DFT-PBEsol run on (11-20)-oriented trigonal IrRhCoCu surface (P3m1), 4.0 Å thick layer finished: work function = 4.49 eV
DFT-PBEsol run on Sb4Se3Te3, nanosheet (remark: doubtful) finished: ionization energy = 5.13 eV
DFT-PBEsol run on Cd2Hg2SSe3 (Pm), neutral Hg vacancy (next to 4 Se), 32-atom cell, from the pure elements finished: defect formation energy = 2.19 eV
rigid-ion Morse (force field) run on orthorhombic BaSrSnO4 (Cmc2_1) (remark: doubtful) finished: bulk modulus = 104 GPa
DFT-r2SCAN run on Sc4Rh2CoPd (R-3m), (10-10) surface, 6.5 Å film finished: density of states within about 0.2 eV of the Fermi level = 0.615 states/eV per atom
DFT-r2SCAN run on CrPd4 (I4/m), (001) surface, 3.9 Å film (remark: not the ground state) finished: mean distance to the nearest neighbour = 2.621 Å, distance between the film's outermost nuclei = 1.932 Å, shortest distance between two atoms = 2.621 Å
DFT-PBEsol run on orthorhombic Ca2Pd3 (Cmce) finished: energy of formation = -0.64 eV/atom
DFT-HSE06 run on VNbO4 (I-4m2), Sn substituting for Nb, 20% Sn finished: net spin moment of the cell = 9 μB, largest spin moment on one atom = 1.856 μB
DFT-r2SCAN run on (110)-oriented cubic Ti2CrIr surface (Fm-3m), 8.6 Å thick layer finished: net moment = 0.55 μB/atom
r2SCAN+SOC run on monoclinic Hg3Zn5S4Te4 (Pm), tellurium-site antimony (site 4 of 4), 1 in every 8 substituted finished: substitution energy = 1.40 eV
rev-vdW-DF2 run on Ti3AuC (Cmcm) finished: density of states within about 0.4 eV of the Fermi level = 0.789 states/eV per atom
DFT (LDA) run on WReS4, sulfur-site iodine (site 3 of 4) in a sheet, 1 in every 24 substituted (remark: doubtful: a missing or small moment may come from starting with too little spin, or none) finished: work function = 5.74 eV
HSE12s run on (11-20)-oriented hexagonal BaCaNi4Ge2 surface (P-6m2), 10.2 Å thick layer finished: calculated band gap = 0.00 eV
DFT-PBEsol run on Ti2CuAl4 (R3m), (11-20) surface, 7.0 Å film finished: work function = 3.88 eV
DFT-r2SCAN run on (110)-oriented Heusler MgNi2In surface (Fm-3m), 6.5 Å thick layer finished: work function = 4.39 eV
DFT-PBEsol run on (101)-oriented tetragonal CeRuAsO surface (P4/nmm), 10.8 Å thick layer finished: calculated band gap = 0.00 eV
r2SCAN+rVV10 run on orthorhombic Sc2Nb3Ge3 (Amm2), germanium-site antimony (site 2 of 4), 1 in every 12 substituted (remark: doubtful: it includes the strain energy of another functional's geometry) finished: substitution energy = 0.46 eV
DFT-HSE06 run on orthorhombic Y2TaPt4Ge3 (C222) finished: density of states within about 0.4 eV of the Fermi level = 0.417 states/eV per atom
vdW-DF-cx run on (100)-oriented tetragonal RbClF surface (I4/mmm), 7.9 Å thick layer finished: ionization energy = 4.75 eV
DFT-r2SCAN run on triclinic Cd5HgS4Te2 (P1), sulfur-site arsenic (site 3 of 4), 1 in every 16 substituted finished: substitution energy = 2.06 eV
DFT-HSE06 run on monoclinic WMo3P6As2 (Cm), phosphorus-site tin (site 2 of 6), 1 in every 18 substituted finished: density of states within about 0.4 eV of the Fermi level = 0.166 states/eV per atom
DFT-HSE06 run on trigonal Hf2ZrSiC4 (P3m1) finished: calculated widest gap near the Fermi level = 1.780 eV, calculated gap between filled and empty levels = 1.780 eV
DFT-HSE06 run on Ba3In2As4 (C2/m), (110) surface, 12.5 Å film finished: calculated smallest direct gap = 1.293 eV
DFT-r2SCAN run on PdNi5PtGe4 (P3m1), neutral Pt-on-Ge antisite (7-fold site), 33-atom cell finished: mean outward shift of the defect site's first shell of neighbours = 0.141 Å, largest shift of a host atom = 0.262 Å